Q: What does r²SCAN give for the (40-41) surface of CrV3N4 (P-6m2) (no spin)?
A: The surface energy is 3.08 J/m2.

Task: estimate the r2SCAN+rVV10 result for the (0001) surface of Al₂Mo₃N₆ (P6₃/mcm, no. 193) (remark: may be polar).
Answer: surface energy 3.96 J/m2

Q: What does r2SCAN+rVV10 give for the (102) surface of K2PrSbS4 (P21)?
A: The surface energy is 0.43 J/m2.

Task: estimate the r²SCAN result for the (112) surface of zinc tin nitride (P-4m2, no. 115).
Answer: surface energy 1.69 J/m2